- polar orthorhombic (Pca21) ZrO2 with Gd on 6.25% of the cation sites, Ti on 3.12% of the cation sites and compensating vacancies on 1.56% of the O sites, stress-free, one quasi-random Zr29Gd2TiO63 cell: r²SCAN+rVV10 effective coordination number of Gd 6.8, mean bond length of Gd 2.305 Å, effective coordination number of Zr 6.6, mean bond length of Zr 2.144 Å, effective coordination number of Ti 5.6, mean bond length of Ti 1.986 Å
- vacancy-compensated antipolar Pbca-HfO2 (6.25 cation% Gd, 6.25 cation% Sc, 3.12% of O sites vacant), stress-free, one quasi-random Hf28Gd2Sc2O62 cell: r²SCAN+rVV10 effective coordination number of Gd 6.9, mean bond length of Gd 2.323 Å, effective coordination number of Hf 6.5, mean bond length of Hf 2.121 Å, effective coordination number of Sc 6.3, mean bond length of Sc 2.136 Å
- Gd,F-codoped t-HfO2 (P42/nmc) with 6.25% Gd on the cation sublattice and 3.12% F on the anion sublattice, stress-free, one quasi-random Hf30Gd2O62F2 cell: r²SCAN+rVV10 (remark: the tetragonal cell is distorted, and is tetragonal only on average) effective coordination number of Gd 7.6, mean bond length of Gd 2.336 Å, effective coordination number of Hf 6.5, mean bond length of Hf 2.131 Å, effective coordination number of O 3.3, mean bond length of O 2.139 Å
- antipolar orthorhombic (Pbca) ZrO2 doped with 6.25 cat.% Gd, charge-compensated by oxygen vacancies on 1.56% of the O sites, clamped to the polar phase's (001) plane at -3% biaxial strain, in its own lowest orientation, one quasi-random Zr30Gd2O63 cell: r²SCAN+rVV10 effective coordination number of Gd 6.4, mean bond length of Gd 2.286 Å, effective coordination number of Zr 6.7, mean bond length of Zr 2.140 Å, effective coordination number of O 3.4, mean bond length of O 2.143 Å
- gadolinium-doped tetragonal HfO2 (space group P42/nmc) with Gd on 12.5% of its cation sites and compensating vacancies on 3.12% of its O sites, clamped to the polar phase's (001) plane at 0% biaxial strain, in its own lowest orientation, one quasi-random Hf28Gd4O62 cell: r²SCAN+rVV10 (remark: the tetragonal cell is distorted, and is tetragonal only on average) effective coordination number of Gd 7.4, mean bond length of Gd 2.356 Å, effective coordination number of Hf 6.5, mean bond length of Hf 2.128 Å, effective coordination number of O 3.3, mean bond length of O 2.147 Å
- monoclinic (P21/c) Hf0.5Zr0.5O2 with Gd on 12.5% of the cation sites and Nb on 12.5% of the cation sites, stress-free, one quasi-random Hf12Zr12Gd4Nb4O64 cell: r²SCAN+rVV10 effective coordination number of Gd 6.7, mean bond length of Gd 2.275 Å, effective coordination number of Hf 6.7, mean bond length of Hf 2.132 Å, effective coordination number of Zr 6.7, mean bond length of Zr 2.142 Å
- tetragonal (P42/nmc) HfO2 with Gd on 6.25% of the cation sites and compensating vacancies on 1.56% of the O sites, clamped to the polar phase's (001) plane at -3% biaxial strain, in its own lowest orientation, one quasi-random Hf30Gd2O63 cell: r²SCAN+rVV10 effective coordination number of Gd 7.7, mean bond length of Gd 2.320 Å, effective coordination number of Hf 6.7, mean bond length of Hf 2.123 Å, effective coordination number of O 3.4, mean bond length of O 2.133 Å
- polar orthorhombic (Pca21) HfO2 with Gd on 12.5% of the cation sites and Nb on 12.5% of the cation sites, stress-free, one quasi-random Hf24Gd4Nb4O64 cell: r²SCAN+rVV10 effective coordination number of Gd 6.7, mean bond length of Gd 2.283 Å, effective coordination number of Hf 6.7, mean bond length of Hf 2.133 Å, effective coordination number of Nb 6.2, mean bond length of Nb 2.035 Å